Task: estimate the HSE06+D3(BJ) result for Ti3TeSe5 (space group P31m).
Answer: average volume per atom 21.1 A^3/atom

Task: estimate the PET-OMat-S (machine-learned potential) result for Y2Fe4SnSi3 (yttrium iron tin silicide) (space group Amm2).
Answer: average volume per atom 16.2 A^3/atom

Q: What does SCAN+rVV10 give for Pb3S2I2 (space group C2/m)?
A: The average volume per atom is 34.2 A^3/atom.

Task: estimate the LAK result for In2Al2AsSb3 (space group P3m1).
Answer: average volume per atom 32.1 A^3/atom